Simulation summary

Formula  Symmetry  Theory  Result
NbNi4Ga4  P63/mmc  PBEsol, quasi-harmonic to first order  direction-averaged linear CTE at 300 K from PBEsol 11.4 ×10⁻⁶ K⁻¹; average linear thermal expansion coefficient from 300 to 1000 K calculated with PBEsol 12.1 ×10⁻⁶ K⁻¹; PBEsol Grüneisen parameter γ at 300 K 1.87; (∂P/∂T)_V at 300 K from PBEsol 5.43 MPa/K
Y3Tc  Pnma, orthorhombic  PBEsol, quasi-harmonic to first order  direction-averaged linear CTE at 300 K from PBEsol 8.7 ×10⁻⁶ K⁻¹; average linear thermal expansion coefficient from 300 to 1000 K calculated with PBEsol 9.2 ×10⁻⁶ K⁻¹; PBEsol Grüneisen parameter γ at 300 K 1.04; (∂P/∂T)_V at 300 K from PBEsol 1.65 MPa/K
TaNb4Sb2Te2  C2/m, monoclinic  PBEsol, quasi-harmonic to first order  direction-averaged linear CTE at 300 K from PBEsol 8.4 ×10⁻⁶ K⁻¹; average linear thermal expansion coefficient from 300 to 1000 K calculated with PBEsol 8.8 ×10⁻⁶ K⁻¹; PBEsol Grüneisen parameter γ at 300 K 1.38; (∂P/∂T)_V at 300 K from PBEsol 2.62 MPa/K
K2AcClF4  P4/mmm, tetragonal  PBEsol, quasi-harmonic to first order  direction-averaged linear CTE at 300 K from PBEsol 36.5 ×10⁻⁶ K⁻¹; PBEsol Grüneisen parameter γ at 300 K 1.70
Th3As4  I-43d  PBEsol, quasi-harmonic to first order  direction-averaged linear CTE at 300 K from PBEsol 8.4 ×10⁻⁶ K⁻¹; average linear thermal expansion coefficient from 300 to 1000 K calculated with PBEsol 8.6 ×10⁻⁶ K⁻¹; PBEsol Grüneisen parameter γ at 300 K 1.61; (∂P/∂T)_V at 300 K from PBEsol 2.66 MPa/K
Hf5Ge3C  P6_3/mcm, hexagonal  PBEsol, quasi-harmonic to first order  direction-averaged linear CTE at 300 K from PBEsol 7.8 ×10⁻⁶ K⁻¹; average linear thermal expansion coefficient from 300 to 1000 K calculated with PBEsol 8.2 ×10⁻⁶ K⁻¹; PBEsol Grüneisen parameter γ at 300 K 1.56; (∂P/∂T)_V at 300 K from PBEsol 3.57 MPa/K
HgTl3Bi  I4mm, tetragonal  PBEsol, quasi-harmonic to first order  direction-averaged linear CTE at 300 K from PBEsol 35.1 ×10⁻⁶ K⁻¹; PBEsol Grüneisen parameter γ at 300 K 2.64; (∂P/∂T)_V at 300 K from PBEsol 3.87 MPa/K
Ta2AuBe2  P4/mbm, tetragonal  PBEsol, quasi-harmonic to first order  direction-averaged linear CTE at 300 K from PBEsol 7.0 ×10⁻⁶ K⁻¹; average linear thermal expansion coefficient from 300 to 1000 K calculated with PBEsol 7.8 ×10⁻⁶ K⁻¹; PBEsol Grüneisen parameter γ at 300 K 1.64; (∂P/∂T)_V at 300 K from PBEsol 4.18 MPa/K
RuPd3Al4  Im-3m  PBEsol, quasi-harmonic to first order  direction-averaged linear CTE at 300 K from PBEsol 11.4 ×10⁻⁶ K⁻¹; average linear thermal expansion coefficient from 300 to 1000 K calculated with PBEsol 12.2 ×10⁻⁶ K⁻¹; PBEsol Grüneisen parameter γ at 300 K 2.21; (∂P/∂T)_V at 300 K from PBEsol 6.15 MPa/K
Cu3Au-type NbIr3  -  PBEsol, quasi-harmonic to first order  direction-averaged linear CTE at 300 K from PBEsol 6.1 ×10⁻⁶ K⁻¹; average linear thermal expansion coefficient from 300 to 1000 K calculated with PBEsol 6.4 ×10⁻⁶ K⁻¹; PBEsol Grüneisen parameter γ at 300 K 2.30
YRu2Si2  I4/mmm, tetragonal  PBEsol, quasi-harmonic to first order  direction-averaged linear CTE at 300 K from PBEsol 6.8 ×10⁻⁶ K⁻¹; average linear thermal expansion coefficient from 300 to 1000 K calculated with PBEsol 7.4 ×10⁻⁶ K⁻¹; PBEsol Grüneisen parameter γ at 300 K 1.44; (∂P/∂T)_V at 300 K from PBEsol 3.26 MPa/K
YRu2B2  Fddd, orthorhombic  PBEsol, quasi-harmonic to first order  direction-averaged linear CTE at 300 K from PBEsol 5.0 ×10⁻⁶ K⁻¹; PBEsol Grüneisen parameter γ at 300 K 1.18; (∂P/∂T)_V at 300 K from PBEsol 2.81 MPa/K; axial thermal expansivity α_a at T = 300 K using the PBEsol functional -10.6 ×10⁻⁶ K⁻¹; PBEsol linear thermal expansion coefficient along the b axis at 300 K 12.3 ×10⁻⁶ K⁻¹; PBEsol linear thermal expansion coefficient along the c axis at 300 K 13.2 ×10⁻⁶ K⁻¹